Simulation summary

When an unsupported (110) film with a thickness of 0.73 nm, made of Co (No. 225) (6 monolayers) is calculated with r²SCAN on rescaled PBEsol geometries, the largest local magnetic moment on any atom is 1.98 μ_B, the lowest site magnetic moment (largest moment taken as positive) is 1.82 μ_B and the summed site magnetic moments Σm_i per 6-atom cell is 11.38 μ_B.
We ran PBEsol on rescaled r²SCAN geometries on an unsupported (10-10) film with a thickness of 1.17 nm, made of Ru (No. 194) (10 atomic layers thick, both surfaces Ru-terminated and cut 0.78 Å above the subsurface layer, top surface covered by an ordered O overlayer of 8.7 atoms nm⁻²) (remark: functionals differ widely on its moments) and found that its largest local magnetic moment on any atom is 0.14 μ_B, its lowest site magnetic moment (largest moment taken as positive) is 0.00 μ_B and its summed site magnetic moments Σm_i per 11-atom cell is 0.17 μ_B.
We ran PBEsol on rescaled r²SCAN geometries on an unsupported (110) film with a thickness of 1.05 nm, made of RuAl (No. 221) (5 atomic layers thick, top surface covered by an ordered hydrogen overlayer at 7.9 atoms nm⁻²) (remark: functionals differ widely on its moments) and found that its largest local magnetic moment on any atom is 0.00 μ_B.
We ran PBEsol on rescaled r²SCAN geometries on an unsupported (111) film with a thickness of 1.1 nm, made of Rh (No. 225) (5 atomic layers thick, top surface covered by an ordered oxygen overlayer at 8 atoms nm⁻²) (remark: functionals differ widely on its moments) and found that its largest local magnetic moment on any atom is 0.00 μ_B.